Calculated properties

Compound & Symmetry & System & Method & Volume [Å³/atom] \\
\hline
Ga2AlN3 & Cm & -1.5% biaxial strain in the (001) plane & PBEsol & 10.9 \\